DD-r²SCAN + one-dimensional multiphonon theory with HSE06 coupling gives the H–Ga complex (H_i–Ga_Si) in 4H-SiC (at the k site of Si, total magnetic moment 1 μ_B for q = -1 and 0 μ_B for q = -2) (remark: one charge is never the lowest (negative U); the pair isn't bound at some charges; such values missed their lab check badly, and real capture can be far faster) an electron capture cross section by direct multiphonon emission at room temperature for the defect in charge state -1 of 7.6e-19 cm².

r²SCAN + one-dimensional multiphonon theory with HSE06 coupling gives the vacancy–Ti complex (Vac_N–Ti_Si) in β-Si3N4 (on N bonded to 3 Si at 1.73 Å on average, magnetization 0 μB per cell at charge +1 and 1 μB per cell at charge 0) (remark: depends on where the coupling is taken; such values missed their lab check badly, and real capture can be far faster) a direct MPE hole capture cross section at room temperature (initial charge 0) of 1.4e-16 cm².

HISS + one-dimensional multiphonon theory with HSE06 coupling gives the vacancy–Sc complex (Vac_Al–Sc_Al) in wurtzite AlN (P6_3mc, hexagonal) (total magnetic moment 2 μB for q = +1 and 3 μB for q = 0, metastable configuration at q = 0) (remark: the spin is unsure; may be a broken-symmetry spin state; the pair isn't bound at some charges; the carrier changes its orbital on the way; such values missed their lab check badly, and real capture can be far faster) a direct MPE hole capture cross section at room temperature (initial charge 0) of 6.5e-17 cm².

HISS + one-dimensional multiphonon theory with HSE06 coupling gives the vacancy–P complex (Vac_Ge–P_Ge) in zinc blende Si0.5Ge0.5 (ordered alloy, total magnetic moment 1 μB for q = 0 and 0 μB for q = -1) (remark: the same atoms are lower as another defect; it has rearranged away from the named sites; a lower electronic state was found; the carrier changes its orbital on the way; one vibration describes it poorly; such values missed their lab check badly, and real capture can be far faster) an electron capture cross section by direct multiphonon emission at room temperature for the defect in charge state 0 of 7.7e-23 cm².

HSE06 + one-dimensional multiphonon theory predicts that Zn on Si's site next to interstitial C in diamond cubic Si (Fd-3m) (net spin 0 μB at charge 0 and 1 μB at charge -1, in a metastable form at charge 0) (remark: the same atoms are lower as another defect; other routes probably dominate; such values missed their lab check badly, and real capture can be far faster) has an electron capture cross section by direct multiphonon emission at room temperature for the defect in charge state 0 of 7.3e-23 cm², an electron capture cross section by direct multiphonon emission at 150 K for the defect in charge state 0 of 1.4e-24 cm², an electron capture cross section by direct multiphonon emission at 450 K for the defect in charge state 0 of 1.5e-21 cm², a nonradiative electron capture coefficient at room temperature, direct multiphonon emission, for a center initially in charge state 0 of 1.5e-15 cm³/s and an activation energy of the electron capture cross-section near 300 K, charge state 0 of 0.18 eV.

HSE06 + one-dimensional multiphonon theory gives a Cu dopant on a Ti site (Cu_Ti) in tetragonal SrTiO3 (μ_tot(q = +2) = 1 μB, μ_tot(q = +1) = 0 μB) (remark: a lower electronic state was found; depends on the cell's size; may include a distortion of the host itself; from an extrapolated curve; other routes probably dominate; such values missed their lab check badly, and real capture can be far faster) an electron capture cross section by direct multiphonon emission at room temperature for the defect in charge state +2 of 2.9e-18 cm², an electron capture cross section by direct multiphonon emission at 150 K for the defect in charge state +2 of 7.1e-19 cm², an electron capture cross section by direct multiphonon emission at 450 K for the defect in charge state +2 of 9.7e-18 cm², a nonradiative electron capture coefficient at room temperature, direct multiphonon emission, for a center initially in charge state +2 of 3.3e-11 cm³/s and an activation energy of the electron capture cross-section near 300 K, charge state +2 of 0.07 eV.

r²SCAN + one-dimensional multiphonon theory with HSE06 coupling predicts that the vacancy–N complex (Vac_O–N_O) in baddeleyite-type HfO2 (at O sites with 3 Hf neighbors (average 2.08 Å) and 3 Hf neighbors (average 2.08 Å), spin moment 0 μB in the +3 charge state and 1 μB in the +2 charge state, with the +2 charge state in a metastable structure) (remark: one charge is never the lowest (negative U); from an extrapolated curve; other routes probably dominate; depends on where the coupling is taken; such values missed their lab check badly, and real capture can be far faster) has an electron capture cross section by direct multiphonon emission at room temperature for the defect in charge state +3 of 5.2e-15 cm².

HSE06 + one-dimensional multiphonon theory gives a C dopant on an O site (C_O) in corundum (Al2O3) (μ_tot(q = +3) = 1 μB, μ_tot(q = +2) = 0 μB) (remark: it has rearranged away from the named sites; the repulsion is overstated; such values missed their lab check badly, and real capture can be far faster) a direct MPE hole capture cross section at room temperature (initial charge +2) of 1.3e-21 cm², a direct MPE hole capture cross section at 150 K (initial charge +2) of 3.3e-23 cm², a direct MPE hole capture cross section at 450 K (initial charge +2) of 8.3e-21 cm², a hole trapping coefficient at room temperature via direct multiphonon emission, trap charge state +2 prior to capture of 1.1e-14 cm³/s and an apparent activation energy E_σ for hole capture at charge +2, from the cross-section near 300 K of 0.12 eV.

HSE06 + one-dimensional multiphonon theory predicts that a N dopant on an O site (N_O) in cubic Y2O3 (μ_tot(q = +1) = 0 μB, μ_tot(q = 0) = 1 μB) (remark: one charge is never the lowest (negative U); the spin is unsure; a lower electronic state was found; the carrier changes its orbital on the way; one vibration describes it poorly; the host also self-traps holes; such values missed their lab check badly, and real capture can be far faster) has a direct MPE hole capture cross section at room temperature (initial charge 0) of 2.4e-16 cm², a direct MPE hole capture cross section at 150 K (initial charge 0) of 2.3e-17 cm², a direct MPE hole capture cross section at 450 K (initial charge 0) of 6.5e-16 cm², a hole trapping coefficient at room temperature via direct multiphonon emission, trap charge state 0 prior to capture of 1.6e-09 cm³/s and an apparent activation energy E_σ for hole capture at charge 0, from the cross-section near 300 K of 0.08 eV.

r²SCAN + one-dimensional multiphonon theory with HSE06 coupling predicts that a Zr dopant on a Ga site (Zr_Ga) in zinc blende GaAs (μ_tot(q = +1) = 0 μB, μ_tot(q = 0) = 1 μB) (remark: from an extrapolated curve; other routes probably dominate; depends on where the coupling is taken; such values missed their lab check badly, and real capture can be far faster) has an electron capture cross section by direct multiphonon emission at room temperature for the defect in charge state +1 of 6.4e-21 cm².

HISS + one-dimensional multiphonon theory with HSE06 coupling gives In on Sn's site in rutile SnO2 (P42/mnm) (net spin 2 μB at charge +1 and 1 μB at charge 0) (remark: other routes probably dominate; such values missed their lab check badly, and real capture can be far faster) an electron capture cross section by direct multiphonon emission at room temperature for the defect in charge state +1 of 2.3e-24 cm².

DD-r²SCAN + one-dimensional multiphonon theory with HSE06 coupling predicts that Ir on Ti's site in rutile TiO2 (P42/mnm) (net spin 2 μB at charge +1 and 1 μB at charge 0) (remark: depends on the cell's size; other routes probably dominate; depends on where the coupling is taken; such values missed their lab check badly, and real capture can be far faster) has an electron capture cross section by direct multiphonon emission at room temperature for the defect in charge state +1 of 1.5e-21 cm².

r²SCAN + one-dimensional multiphonon theory with HSE06 coupling gives an As dopant on a Ga site (As_Ga) in zinc blende GaP (F-43m, cubic) (μ_tot(q = +1) = 1 μB, μ_tot(q = 0) = 0 μB) (remark: from an extrapolated curve; other routes probably dominate; such values missed their lab check badly, and real capture can be far faster) an electron capture cross section by direct multiphonon emission at room temperature for the defect in charge state +1 of 2e-23 cm².

HSE06 + one-dimensional multiphonon theory predicts that an O vacancy defect (Vac_O) in ZrSiO4 (I4_1/amd, tetragonal) (total magnetic moment 1 μB for q = -1 and 0 μB for q = -2, metastable configuration at q = -1) (remark: the spin is unsure; a lower electronic state was found; the repulsion is overstated; such values missed their lab check badly, and real capture can be far faster) has an electron capture cross section by direct multiphonon emission at room temperature for the defect in charge state -1 of 1.9e-19 cm², an electron capture cross section by direct multiphonon emission at 150 K for the defect in charge state -1 of 8.4e-21 cm², an electron capture cross section by direct multiphonon emission at 450 K for the defect in charge state -1 of 8e-19 cm², a nonradiative electron capture coefficient at room temperature, direct multiphonon emission, for a center initially in charge state -1 of 1e-12 cm³/s and an activation energy of the electron capture cross-section near 300 K, charge state -1 of 0.10 eV.

r²SCAN + one-dimensional multiphonon theory with HSE06 coupling predicts that an Ag dopant on a Zr site (Ag_Zr) in baddeleyite (ZrO2) (total magnetic moment 1 μB for q = +2 and 0 μB for q = +1, metastable configuration at q = +1) (remark: the same atoms are lower as another defect; one charge would lose its carrier to a band; the host also self-traps holes; from an extrapolated curve; such values missed their lab check badly, and real capture can be far faster) has a direct MPE hole capture cross section at room temperature (initial charge +1) of 4.7e-24 cm².

HSE06 + one-dimensional multiphonon theory predicts that the Li–N complex (Li_i–N_O) in alpha-quartz SiO2 (P3_221, trigonal) (total magnetic moment 1 μB for q = -1 and 0 μB for q = -2, metastable configuration at q = -2) (remark: one charge is never the lowest (negative U); the pair isn't bound at some charges; the repulsion is overstated; such values missed their lab check badly, and real capture can be far faster) has an electron capture cross section by direct multiphonon emission at room temperature for the defect in charge state -1 of 5.9e-24 cm², an electron capture cross section by direct multiphonon emission at 450 K for the defect in charge state -1 of 1.3e-21 cm², a nonradiative electron capture coefficient at room temperature, direct multiphonon emission, for a center initially in charge state -1 of 9.8e-17 cm³/s and an activation energy of the electron capture cross-section near 300 K, charge state -1 of 0.39 eV.

HISS + one-dimensional multiphonon theory with HSE06 coupling gives an As dopant on a Ge site (As_Ge) in rutile GeO2 (μ_tot(q = 0) = 1 μB, μ_tot(q = -1) = 0 μB) (remark: one charge is never the lowest (negative U); near or past the s-wave limit, so it only shows fast capture; such values missed their lab check badly, and real capture can be far faster) an electron capture cross section by direct multiphonon emission at room temperature for the defect in charge state 0 of 1.5e-13 cm².

HSE06 + one-dimensional multiphonon theory gives a Ti dopant on a Hf site (Ti_Hf) in hafnon (HfSiO4) (μ_tot(q = +1) = 1 μB, μ_tot(q = 0) = 0 μB) (remark: from an extrapolated curve; such values missed their lab check badly, and real capture can be far faster) a direct MPE hole capture cross section at room temperature (initial charge 0) of 1.5e-18 cm², a direct MPE hole capture cross section at 150 K (initial charge 0) of 3.7e-21 cm², a direct MPE hole capture cross section at 450 K (initial charge 0) of 1.8e-17 cm², a hole trapping coefficient at room temperature via direct multiphonon emission, trap charge state 0 prior to capture of 9.2e-12 cm³/s and an apparent activation energy E_σ for hole capture at charge 0, from the cross-section near 300 K of 0.18 eV.

DD-r²SCAN + one-dimensional multiphonon theory with HSE06 coupling gives the vacancy–N complex (Vac_Zn–N_O) in wurtzite ZnO (P6_3mc, hexagonal) (total magnetic moment 1 μB for q = 0 and 2 μB for q = -1, metastable configuration at q = 0) (remark: one charge is never the lowest (negative U); may be a broken-symmetry spin state; the carrier's state changes on the way, so the curve is extrapolated; the carrier changes its orbital on the way; from an extrapolated curve; such values missed their lab check badly, and real capture can be far faster) an electron capture cross section by direct multiphonon emission at room temperature for the defect in charge state 0 of 6.3e-20 cm².

HSE06 + one-dimensional multiphonon theory gives an Os dopant on a Ga site (Os_Ga) in monoclinic Ga2O3 (on Ga bonded to 6 O at 2.00 Å on average, magnetization 3 μB per cell at charge +2 and 2 μB per cell at charge +1) (remark: other routes probably dominate; depends on where the coupling is taken; such values missed their lab check badly, and real capture can be far faster) an electron capture cross section by direct multiphonon emission at room temperature for the defect in charge state +2 of 4e-19 cm², an electron capture cross section by direct multiphonon emission at 150 K for the defect in charge state +2 of 1.8e-19 cm², an electron capture cross section by direct multiphonon emission at 450 K for the defect in charge state +2 of 1.5e-18 cm², a nonradiative electron capture coefficient at room temperature, direct multiphonon emission, for a center initially in charge state +2 of 9e-12 cm³/s and an activation energy of the electron capture cross-section near 300 K, charge state +2 of 0.07 eV.

HISS + one-dimensional multiphonon theory with HSE06 coupling predicts that the vacancy–Mg complex (Vac_Ga–Mg_Ga) in wurtzite GaN (P6_3mc, hexagonal) (total magnetic moment 0 μB for q = 0 and 1 μB for q = -1, metastable configuration at q = -1) (remark: from an extrapolated curve; other routes probably dominate; such values missed their lab check badly, and real capture can be far faster) has a direct MPE hole capture cross section at room temperature (initial charge -1) of 1e-18 cm².

DD-r²SCAN + one-dimensional multiphonon theory with HSE06 coupling predicts that the O–Al complex (O_i–Al_Ga) in InGaZnO4 (P2/m, monoclinic) (ordered cation arrangement, net magnetization 1 μB (q = +1), 0 μB (q = 0)) (remark: from an extrapolated curve; such values missed their lab check badly, and real capture can be far faster) has a direct MPE hole capture cross section at room temperature (initial charge 0) of 1.1e-15 cm².

r²SCAN + one-dimensional multiphonon theory with HSE06 coupling predicts that a N interstitial (N_i) in ordered Hf0.5Zr0.5O2 (Pc, monoclinic) (total magnetic moment 0 μB for q = +3 and 1 μB for q = +2, metastable configuration at q = +3) (remark: a lower electronic state was found; the host also self-traps holes; such values missed their lab check badly, and real capture can be far faster) has a direct MPE hole capture cross section at room temperature (initial charge +2) of 9.8e-21 cm².

HSE06 + one-dimensional multiphonon theory gives a Mg dopant on a B site (Mg_B) in h-BN (P6_3/mmc, hexagonal) (μ_tot(q = 0) = 1 μB, μ_tot(q = -1) = 0 μB) (remark: it has rearranged away from the named sites; from an extrapolated curve; other routes probably dominate; such values missed their lab check badly, and real capture can be far faster) a direct MPE hole capture cross section at room temperature (initial charge -1) of 2.2e-17 cm², a direct MPE hole capture cross section at 150 K (initial charge -1) of 2.7e-17 cm², a direct MPE hole capture cross section at 450 K (initial charge -1) of 2.7e-17 cm², a hole trapping coefficient at room temperature via direct multiphonon emission, trap charge state -1 prior to capture of 1.7e-10 cm³/s and an apparent activation energy E_σ for hole capture at charge -1, from the cross-section near 300 K of 0.00 eV.

HSE06 + one-dimensional multiphonon theory gives a Ti dopant on a Zn site (Ti_Zn) in zinc blende ZnSe (F-43m, cubic) (μ_tot(q = +2) = 0 μB, μ_tot(q = +1) = 1 μB) (remark: other routes probably dominate; such values missed their lab check badly, and real capture can be far faster) a direct MPE hole capture cross section at room temperature (initial charge +1) of 5e-22 cm², a direct MPE hole capture cross section at 150 K (initial charge +1) of 1.8e-22 cm², a direct MPE hole capture cross section at 450 K (initial charge +1) of 7.4e-22 cm², a hole trapping coefficient at room temperature via direct multiphonon emission, trap charge state +1 prior to capture of 6.1e-15 cm³/s and an apparent activation energy E_σ for hole capture at charge +1, from the cross-section near 300 K of 0.03 eV.

HISS + one-dimensional multiphonon theory with HSE06 coupling predicts that a substitutional O atom (O_C) in C (Fd-3m, cubic) (μ_tot(q = -1) = 1 μB, μ_tot(q = -2) = 0 μB) (remark: such values missed their lab check badly, and real capture can be far faster) has an electron capture cross section by direct multiphonon emission at room temperature for the defect in charge state -1 of 6.4e-19 cm².